DFT results

Formula, Space group, Method, Result
CaY2HfAs4, P2/m, r²SCAN, imaginary part of the interband dielectric function at 0.5 eV 5.8; imaginary part of the interband dielectric function at 0.75 eV 1.4; imaginary part of the interband dielectric function at 1 eV 6.4; imaginary part of the interband dielectric function at 1.25 eV 13; imaginary part of the interband dielectric function at 1.5 eV 13; imaginary part of the interband dielectric function at 2 eV 12
Ba4Pd3, #220, r²SCAN, imaginary part of the interband dielectric function at 3 eV 11; imaginary part of the interband dielectric function at 5 eV 3.0
Ti3Nb, #139, r²SCAN, imaginary part of the interband dielectric function at 0.5 eV 126; imaginary part of the interband dielectric function at 0.75 eV 71; imaginary part of the interband dielectric function at 1 eV 42; imaginary part of the interband dielectric function at 1.25 eV 27; imaginary part of the interband dielectric function at 1.5 eV 21; imaginary part of the interband dielectric function at 2 eV 18
NiAu3, P4/mmm, r²SCAN, imaginary part of the interband dielectric function at 3 eV 9.1; imaginary part of the interband dielectric function at 5 eV 5.6
YRh2In2, #11, r²SCAN, imaginary part of the interband dielectric function at 3 eV 10; imaginary part of the interband dielectric function at 5 eV 7.8
Sc2TiN3, #139, r²SCAN, imaginary part of the interband dielectric function at 3 eV 5.0; imaginary part of the interband dielectric function at 5 eV 6.8
Hf6SnC, #148, r²SCAN, imaginary part of the interband dielectric function at 3 eV 16; imaginary part of the interband dielectric function at 5 eV 8.3
Hf2ZrNb, #123, r²SCAN, imaginary part of the interband dielectric function at 0.5 eV 93; imaginary part of the interband dielectric function at 0.75 eV 57; imaginary part of the interband dielectric function at 1 eV 40; imaginary part of the interband dielectric function at 1.25 eV 31; imaginary part of the interband dielectric function at 1.5 eV 18; imaginary part of the interband dielectric function at 2 eV 9.8
CaAu3Sb2, #71, r²SCAN, imaginary part of the interband dielectric function at 3 eV 12; imaginary part of the interband dielectric function at 5 eV 6.0
Sc2ZrNi4Ge4, #71, r²SCAN, imaginary part of the interband dielectric function at 0.5 eV 35; imaginary part of the interband dielectric function at 0.75 eV 25; imaginary part of the interband dielectric function at 1 eV 31; imaginary part of the interband dielectric function at 1.25 eV 29; imaginary part of the interband dielectric function at 1.5 eV 23; imaginary part of the interband dielectric function at 2 eV 20
Ti4PdSi, P4/mcc, r²SCAN, imaginary part of the interband dielectric function at 3 eV 16; imaginary part of the interband dielectric function at 5 eV 8.1
BaCuSn2Se4, #63, r2SCAN+rVV10, imaginary part of the interband dielectric function at 0.5 eV 9.7; imaginary part of the interband dielectric function at 0.75 eV 7.5; imaginary part of the interband dielectric function at 1 eV 5.8; imaginary part of the interband dielectric function at 1.25 eV 4.5; imaginary part of the interband dielectric function at 1.5 eV 4.4; imaginary part of the interband dielectric function at 2 eV 3.7
Ti3IrN, #63, r²SCAN, imaginary part of the interband dielectric function at 0.5 eV 56; imaginary part of the interband dielectric function at 0.75 eV 49; imaginary part of the interband dielectric function at 1 eV 38; imaginary part of the interband dielectric function at 1.25 eV 33; imaginary part of the interband dielectric function at 1.5 eV 31; imaginary part of the interband dielectric function at 2 eV 21
TaRuRhIr, #47, r²SCAN, imaginary part of the interband dielectric function at 3 eV 34; imaginary part of the interband dielectric function at 5 eV 13
LaPtTe, C2/m, r2SCAN+rVV10, imaginary part of the interband dielectric function at 0.5 eV 0.23; imaginary part of the interband dielectric function at 0.75 eV 1.9; imaginary part of the interband dielectric function at 1 eV 4.2; imaginary part of the interband dielectric function at 1.25 eV 6.6; imaginary part of the interband dielectric function at 1.5 eV 8.0; imaginary part of the interband dielectric function at 2 eV 13
Rh6CuZn5, #71, r²SCAN, imaginary part of the interband dielectric function at 0.5 eV 98; imaginary part of the interband dielectric function at 0.75 eV 37; imaginary part of the interband dielectric function at 1 eV 18; imaginary part of the interband dielectric function at 1.25 eV 12; imaginary part of the interband dielectric function at 1.5 eV 10; imaginary part of the interband dielectric function at 2 eV 11
CeNi4Al, Cmmm, r²SCAN, imaginary part of the interband dielectric function at 0.5 eV 83; imaginary part of the interband dielectric function at 0.75 eV 60; imaginary part of the interband dielectric function at 1 eV 55; imaginary part of the interband dielectric function at 1.25 eV 47; imaginary part of the interband dielectric function at 1.5 eV 34; imaginary part of the interband dielectric function at 2 eV 21
Hf2Zn2In, #127, r²SCAN, imaginary part of the interband dielectric function at 0.5 eV 20; imaginary part of the interband dielectric function at 0.75 eV 34; imaginary part of the interband dielectric function at 1 eV 42; imaginary part of the interband dielectric function at 1.25 eV 43; imaginary part of the interband dielectric function at 1.5 eV 33; imaginary part of the interband dielectric function at 2 eV 18
VMnRu4Si2, #166, r²SCAN, imaginary part of the interband dielectric function at 0.5 eV 19; imaginary part of the interband dielectric function at 0.75 eV 14; imaginary part of the interband dielectric function at 1 eV 11; imaginary part of the interband dielectric function at 1.25 eV 14; imaginary part of the interband dielectric function at 1.5 eV 17; imaginary part of the interband dielectric function at 2 eV 28
CoNiPd4, #65, r²SCAN, imaginary part of the interband dielectric function at 3 eV 11; imaginary part of the interband dielectric function at 5 eV 5.0
TaAl28, I-43m, r²SCAN, imaginary part of the interband dielectric function at 0.5 eV 330; imaginary part of the interband dielectric function at 0.75 eV 216; imaginary part of the interband dielectric function at 1 eV 143; imaginary part of the interband dielectric function at 1.25 eV 99; imaginary part of the interband dielectric function at 1.5 eV 68; imaginary part of the interband dielectric function at 2 eV 31
Pd3Au2Sn2, #12, r²SCAN, imaginary part of the interband dielectric function at 0.5 eV 64; imaginary part of the interband dielectric function at 0.75 eV 45; imaginary part of the interband dielectric function at 1 eV 35; imaginary part of the interband dielectric function at 1.25 eV 24; imaginary part of the interband dielectric function at 1.5 eV 18; imaginary part of the interband dielectric function at 2 eV 14
NiCu, #59, r²SCAN, imaginary part of the interband dielectric function at 0.5 eV 60; imaginary part of the interband dielectric function at 0.75 eV 47; imaginary part of the interband dielectric function at 1 eV 38; imaginary part of the interband dielectric function at 1.25 eV 32; imaginary part of the interband dielectric function at 1.5 eV 26; imaginary part of the interband dielectric function at 2 eV 18
Sr2Ir12Si7, #174, r²SCAN, imaginary part of the interband dielectric function at 3 eV 15; imaginary part of the interband dielectric function at 5 eV 8.2